DFT results

* IrV3O9 [P-6c2]: r²SCAN ρ 3.60 g/cm3, ΔE vs. competing phases 26 meV/atom, cohesive energy (E_coh) 5.73 eV per atom
* LuBi3O6 [R-3]: r²SCAN ρ 8.83 g/cm3, ΔE vs. competing phases 67 meV/atom, cohesive energy (E_coh) 4.68 eV per atom
* Zr₄MoC₂N₂ [I4/mmm, No. 139]: r²SCAN ρ 7.16 g/cm3, cohesive energy (E_coh) 7.15 eV per atom, DOS at E_F 0.172 per eV per atom
* Na₃ReO₅ [P3₁21, No. 152]: r²SCAN ρ 4.71 g/cm3, ΔE vs. competing phases -9 meV/atom, cohesive energy (E_coh) 4.72 eV per atom
* KNaSr₃Ir₈Si₈ [Cmmm, No. 65]: r²SCAN+rVV10 ρ 8.86 g/cm3, ΔE vs. competing phases 22 meV/atom, cohesive energy (E_coh) 5.91 eV per atom, DOS at E_F 0.29 per eV per atom
* ThCu₄Au [F4̄3m, No. 216]: r²SCAN ρ 12.11 g/cm3, ΔE vs. competing phases -10 meV/atom, cohesive energy (E_coh) 4.46 eV per atom, DOS at E_F 0.51 per eV per atom
* SrAg₇FeV₇F₄₈ [C2/m, No. 12]: r²SCANh ρ 4.21 g/cm3, ΔE vs. competing phases 31 meV/atom
* Ca₄NiCo₃Si₈O₂₄ [P1, No. 1]: r²SCAN+U ρ 3.76 g/cm3, ΔE vs. competing phases 0 meV/atom
* ScIn₂GaO₆ [R3, No. 146]: r²SCAN ρ 6.30 g/cm3, ΔE vs. competing phases 51 meV/atom, cohesive energy (E_coh) 5.23 eV per atom
* Ta₃Nb₅GaGe₇As₈ [Pm, No. 6]: r²SCAN ρ 8.92 g/cm3, ΔE vs. competing phases 23 meV/atom, cohesive energy (E_coh) 5.02 eV per atom, DOS at E_F 0.30 per eV per atom
* ordered Ba₀.₅Ca₀.₅H₂ [P1̄, No. 2]: r²SCAN ρ 3.31 g/cm3, ΔE vs. competing phases 40 meV/atom, cohesive energy (E_coh) 2.86 eV per atom
* Nb4C5 [Pm]: r²SCAN ρ 7.02 g/cm3, ΔE vs. competing phases 279 meV/atom, cohesive energy (E_coh) 7.37 eV per atom, DOS at E_F 0.30 per eV per atom